DFT results

Calculations on Ca$_{2}$CdPSb in No. 36 ([100] axis strained uniaxially by +0.5%) with DFT-r2SCAN yield a maximum distance from Ca to its first-shell neighbors of 3.622 angstrom and a mean transverse strain ε$_{trans}$ of -0.158 %.
With DFT-HSE06, we obtain for CaGe$_{2}$O$_{8}$Pb$_{3}$ in No. 5 ([010] axis strained uniaxially by -0.5%) a maximum distance from Ca to its first-shell neighbors of 2.494 angstrom and a mean transverse strain ε$_{trans}$ of 0.066 %.
Calculations on Ca2Pt2GaSn3 in Cm (at 1.5 GPa) with DFT-r2SCAN yield a maximum distance from Ca to its first-shell neighbors of 3.827 angstrom and a volumetric change of -2.097 %.
Calculations on Ca$_{3}$Y in No. 65 (pressure: 8 GPa) with DFT-r2SCAN yield a maximum distance from Ca to its first-shell neighbors of 4.020 angstrom and a volumetric change of -22.90 %.
Calculations on Ca$_{3}$GeO in No. 74 ([100] axis strained uniaxially by -1%) with DFT-HSE06 yield a maximum distance from Ca to its first-shell neighbors of 2.373 angstrom and a mean transverse strain ε$_{trans}$ of 0.167 %.
Calculations on As$_{4}$CaNiPdSr in No. 1 ([100] axis strained uniaxially by +0.5%) with DFT-r2SCAN yield a maximum distance from Ca to its first-shell neighbors of 3.492 angstrom and a mean transverse strain ε$_{trans}$ of -0.173 %.
Calculations on NaCa2Ga4 in Immm (-0.75% biaxial strain in the (100) plane) with DFT-r2SCAN yield a maximum distance from Ca to its first-shell neighbors of 3.992 angstrom and an ε$_{⊥}$ (normal to the (100) plane) of 1.344 %.
Calculations on As$_{4}$CaGa$_{2}$Sr$_{2}$ in No. 12 (biaxially strained by -2.4% in the (001) plane) with DFT-r2SCAN yield a maximum distance from Ca to its first-shell neighbors of 3.290 angstrom and an ε$_{⊥}$ (normal to the (001) plane) of 1.393 %.
Calculations on Ca$_{2}$InPt$_{2}$ in No. 15 (biaxially strained by +1.5% in the (100) plane) with DFT-r2SCAN yield a maximum distance from Ca to its first-shell neighbors of 3.762 angstrom and an ε$_{⊥}$ (normal to the (100) plane) of -1.485 %.
With DFT-r2SCAN, we obtain for titanite-type CaGe$_{2}$O$_{5}$ in No. 15 (pressure: 4 GPa) a maximum distance from Ca to its first-shell neighbors of 2.503 angstrom and a volumetric change of -2.756 %.
With DFT-r2SCAN, we obtain for Ca$_{2}$In in No. 62 (biaxially strained by +2% in the (001) plane) a maximum distance from Ca to its first-shell neighbors of 4.147 angstrom and an ε$_{⊥}$ (normal to the (001) plane) of -1.108 %.
Calculations on Ca$_{4}$F$_{4}$STe in No. 65 ([010] axis strained uniaxially by -1.2%) with DFT-r2SCAN yield a maximum distance from Ca to its first-shell neighbors of 2.324 angstrom and a mean transverse strain ε$_{trans}$ of 0.258 %.
Calculations on Ca$_{3}$O$_{6}$Ta in No. 12 (biaxially strained by +1.5% in the (100) plane) with DFT-r2SCAN yield a maximum distance from Ca to its first-shell neighbors of 2.414 angstrom and an ε$_{⊥}$ (normal to the (100) plane) of -1.542 %.
Calculations on AgCa$_{4}$N$_{2}$Sn in No. 38 ([001] axis strained uniaxially by +1.2%) with DFT-r2SCAN yield a maximum distance from Ca to its first-shell neighbors of 2.515 angstrom and a mean transverse strain ε$_{trans}$ of -0.262 %.
Calculations on Ca$_{2}$O$_{8}$Si$_{3}$ in No. 12 (biaxially strained by -1% in the (001) plane) with DFT-HSE06 yield a maximum distance from Ca to its first-shell neighbors of 2.433 angstrom and an ε$_{⊥}$ (normal to the (001) plane) of 0.851 %.
Calculations on AuCa$_{2}$Pt in No. 38 ([100] axis strained uniaxially by +2.4%) with DFT-r2SCAN yield a maximum distance from Ca to its first-shell neighbors of 3.087 angstrom and a mean transverse strain ε$_{trans}$ of -0.906 %.
With DFT-HSE06, we obtain for BaCa$_{5}$O$_{6}$ in No. 12 (biaxially strained by -1.5% in the (001) plane) a maximum distance from Ca to its first-shell neighbors of 2.489 angstrom and an ε$_{⊥}$ (normal to the (001) plane) of 0.942 %.
Calculations on BrCa$_{2}$N$_{2}$ in No. 15 (biaxially strained by +1% in the (010) plane) with DFT-r2SCAN yield a maximum distance from Ca to its first-shell neighbors of 2.733 angstrom and an ε$_{⊥}$ (normal to the (010) plane) of -0.880 %.
With DFT-HSE06, we obtain for Ca$_{3}$NSb$_{2}$Sc in No. 71 ([010] axis strained uniaxially by +1%) a maximum distance from Ca to its first-shell neighbors of 2.573 angstrom and a mean transverse strain ε$_{trans}$ of -0.155 %.
Calculations on Ca$_{4}$O$_{5}$S$_{3}$Sn$_{2}$ in No. 6 (biaxially strained by +1% in the (001) plane) with DFT-HSE06 yield a maximum distance from Ca to its first-shell neighbors of 2.812 angstrom and an ε$_{⊥}$ (normal to the (001) plane) of -0.753 %.
Calculations on AuBa$_{2}$Ca in No. 59 (biaxially strained by -2.4% in the (100) plane) with DFT-r2SCAN yield a maximum distance from Ca to its first-shell neighbors of 2.952 angstrom and an ε$_{⊥}$ (normal to the (100) plane) of 2.162 %.
With DFT-HSE06, we obtain for BiCa$_{2}$NbO$_{6}$ in No. 12 ([010] axis strained uniaxially by -3%) a maximum distance from Ca to its first-shell neighbors of 2.418 angstrom and a mean transverse strain ε$_{trans}$ of 0.808 %.
Calculations on CaCuO$_{2}$ in No. 65 (pressure: 12 GPa) with DFT-r2SCAN yield a maximum distance from Ca to its first-shell neighbors of 2.449 angstrom and a volumetric change of -7.904 %.
With DFT-HSE06, we obtain for AuCaGeNaS$_{4}$ in No. 5 (biaxially strained by -1.5% in the (010) plane) a maximum distance from Ca to its first-shell neighbors of 3.608 angstrom and an ε$_{⊥}$ (normal to the (010) plane) of 1.025 %.
With DFT-r2SCAN, we obtain for Ag$_{2}$Au$_{6}$CaSr$_{3}$ in No. 22 (pressure: 1 GPa) a maximum distance from Ca to its first-shell neighbors of 3.324 angstrom and a volumetric change of -1.870 %.
Calculations on CaPdSn$_{2}$ in No. 63 (pressure: 2 GPa) with DFT-r2SCAN yield a maximum distance from Ca to its first-shell neighbors of 3.554 angstrom and a volumetric change of -2.869 %.
Calculations on BaCaPb$_{4}$ in No. 62 (biaxially strained by +1.5% in the (010) plane) with DFT-r2SCAN yield a maximum distance from Ca to its first-shell neighbors of 3.863 angstrom and an ε$_{⊥}$ (normal to the (010) plane) of -1.100 %.
With DFT-HSE06, we obtain for BaCaCdSb$_{2}$ in No. 36 a maximum distance from Ca to its first-shell neighbors of 3.466 angstrom.
With DFT-HSE06, we obtain for monoclinic BaCaAl₄O₈ in Pm (ε_biax = -2.25% in the (100) plane) a maximum distance from Ca to its first-shell neighbors of 2.921 angstrom and an ε$_{⊥}$ (normal to the (100) plane) of 1.274 %.